r2SCAN+rVV10 gives a freestanding (101)-oriented tetragonal Hf0.5Zr0.5O2 (P42/nmc) thin film with a thickness of 6 cation layers (indexed on a 3.6 × 3.6 × 5.2 Å cell, Hf and Zr in alternate planes, with 2 H2O taken up on each face, doped with 1 La for Hf and 1 interstitial H per 45 Å² cell, dopants in the outermost cation layer at the face with the higher vacuum level before doping) (remark: not checked against measurements) an average ECN of La of 7.6, a mean lanthanum bond length ⟨d⟩ of 2.481 angstrom, a mean La Bader charge of 2.21 e, a shortest La–H distance of 3.08 angstrom and an average bond vector change in regions remote from the dopants of 0.01 angstrom.